Simulation summary

We ran r2SCAN ΔSCF on r2SCAN+rVV10 geometries on a surface Ti atom (bonded to 5 O, and to Cl of the adsorbate; 1.3 Å below the adsorbate-free surface's top heavy atom; one of 3 alike) beside the adsorbed product of the step TiCl4 → TiCl3* + Cl* on clean rutile TiO₂(110) (at a coverage of 0.87/nm²) (remark: its lab check passed, but had no case like this; the product may have lower forms; less sure for a transition metal in a compound) and found that its Ti 2p3/2 CLS in the initial-state approximation, relative to the substrate peak is 0.20 eV.